{"formula": "CNH₂ on Ni/Si-terminated NiSi(111)", "xc": "optB88-vdW//rev-vdW-DF2", "remark": "the same calculation in rev-vdW-DF2 missed its lab check", "ΔEf (vs. CH₄(g), NH₃(g), H₂(g)) [eV]": 1.38}
{"formula": "SiHF₂ adsorption on Ru/Si-terminated CsCl-type RuSi(110)", "xc": "rev-vdW-DF2", "remark": "this method missed its lab check", "ΔEf (vs. HF(g), SiH₄(g), H₂(g)) [eV]": -3.82}
{"formula": "H adatom on Ir(111) already carrying 3.9 C atoms/nm²", "case": "slab area 1.03 × 10⁻¹⁴ cm² per cell", "xc": "optB88-vdW//rev-vdW-DF2", "remark": "the same calculation in rev-vdW-DF2 missed its lab check on clean surfaces; the layer rearranges into a lower form than its reference; the search may have missed a lower arrangement of the layer", "E_form (ref. H₂(g)) [eV]": -0.35, "ΔΔE_ads vs. clean surface (positive = weaker binding) [eV]": 0.12}
{"formula": "CCHCCHCHCC on O/Ru(0001) at an O precoverage of 7.9 atoms/nm²", "case": "slab area 1.02 × 10⁻¹⁴ cm² per cell", "xc": "r2SCAN+rVV10//rev-vdW-DF2", "remark": "the same calculation in rev-vdW-DF2 missed its lab check on clean surfaces", "formation energy w.r.t. CH₄(g) + H₂(g) [eV]": 10.35, "ΔΔE_ads vs. clean surface (positive = weaker binding) [eV]": 2.49}
{"formula": "V_O near the interfaces of a Hf₀.₅Zr₀.₅O₂/SiO₂ bilayer on Si(001)", "case": "4.7 Å into the amorphous Hf0.5Zr0.5O2 from interface 3, the second interface of SiO2 with Hf0.5Zr0.5O2, at a site bonded to 2 Hf + 1 Zr, Fermi level at the VBM of Si, against O2 molecules", "xc": "HSE", "remark": "one site in one model; not checked against measurements", "formation energy (q = 0) [eV]": 6.39}
{"formula": "CH₃CH₂CH on Si-terminated HfSi(210) (b < c < a setting)", "xc": "rev-vdW-DF2", "remark": "this method missed its lab check", "formation energy w.r.t. CH₄(g) + H₂(g) [eV]": 1.51}
{"formula": "MoI adsorbed on Mo/N-terminated β-Mo2N(001)", "xc": "r2SCAN+rVV10//rev-vdW-DF2", "remark": "the same calculation in rev-vdW-DF2 missed its lab check", "E_form (ref. Mo(s), HI(g), H₂(g)) [eV]": -0.63}
{"formula": "Rh(CH3CH(CH2)CH3)Cl2 adsorbed on Al/Rh-terminated RhAl(110)", "xc": "optB88-vdW//rev-vdW-DF2", "remark": "the same calculation in rev-vdW-DF2 missed its lab check", "formation energy relative to Rh(s), CH₄(g), HCl(g) and H₂(g) [eV]": 0.62}
{"formula": "Ta(CH3O)2(NH3) adsorbed on N-terminated ε-TaN(10-11)", "xc": "rev-vdW-DF2", "remark": "this method missed its lab check", "E_form (ref. Ta(s), CH₄(g), H₂O(g), NH₃(g), H₂(g)) [eV]": -2.23}
{"formula": "C/γ-TiAl(110) (Al termination)", "xc": "optB88-vdW//rev-vdW-DF2", "remark": "the same calculation in rev-vdW-DF2 missed its lab check", "formation energy w.r.t. CH₄(g) + H₂(g) [eV]": 1.18}
{"formula": "adsorbed Ir atom on the Si-terminated IrSi(011) surface (axes b < a < c)", "xc": "r2SCAN+rVV10//rev-vdW-DF2", "remark": "the same calculation in rev-vdW-DF2 missed its lab check", "ΔEf (reference: Ir(s)) [eV]": 1.33}
{"formula": "atomic H adsorbed on Al/Sc-terminated Al3Sc(111) precovered with 6.9 H per nm²", "case": "slab area 2.03 × 10⁻¹⁴ cm² per cell", "xc": "optB88-vdW//rev-vdW-DF2", "remark": "the same calculation in rev-vdW-DF2 missed its lab check on clean surfaces; the search may have missed a lower arrangement of the layer", "E_form (ref. H₂(g)) [eV]": -0.18}
{"formula": "CH₂CHCH adsorbate on the aluminum-terminated (001) face of θ-CuAl₂", "xc": "r2SCAN+rVV10//rev-vdW-DF2", "remark": "the same calculation in rev-vdW-DF2 missed its lab check", "formation energy w.r.t. CH₄(g) + H₂(g) [eV]": 2.75}
{"formula": "fluorine-on-oxygen substitutional defect in amorphous indium-gallium-zinc oxide (In:Ga:Zn molar ratio of 1:4:1)", "case": "O site, d(Ga–O) = 1.88, 1.89, 2.00 Å in the defect-free cell, EF = E_CBM, chemical potentials from ½F₂ and ½O₂", "xc": "r²SCAN", "remark": "a learned potential made the glass; not checked against measurements; one site in one model; may include the glass's own relaxation; the ion has left its site, so it's more like an interstitial near a neutral vacancy; includes a lasting rearrangement of the glass", "defect formation energy, q = -1 [eV]": 0.74}
{"formula": "CH₂CN on Co/Si-terminated CoSi₂(110)", "xc": "rev-vdW-DF2", "remark": "this method missed its lab check", "ΔEf (vs. CH₄(g), NH₃(g), H₂(g)) [eV]": 2.65}
{"formula": "Ti(N(CH3)2)2 adsorbed on Si-terminated C54-TiSi2(111)", "xc": "RPBE//rev-vdW-DF2", "remark": "the same calculation in rev-vdW-DF2 missed its lab check", "formation energy relative to Ti(s), CH₄(g), NH₃(g) and H₂(g) [eV]": 3.23}